[PBEsol on HSE06 geometries] monoclinic hafnium(IV) oxide (P2_1/c, #14), vacancy-N pair (Va_O–N_O), charge 0, spin 1/2, on the O site with 4 Hf at a mean 2.20 Å and the O site with 3 Hf at a mean 2.08 Å, about C1 symmetry, nucleus: Hf with 6 O at 2.03 to 2.23 Å, with the most spin (remark: hardly checked against measurements for such a metal; the orbital term is left out, and may be large; the isotropic part lacks core polarization): A_iso(¹⁷⁷Hf) = 180 MHz, ¹⁷⁷Hf dipolar HFC A_dip (A∥ = A_iso + 2A_dip) = 13.5 MHz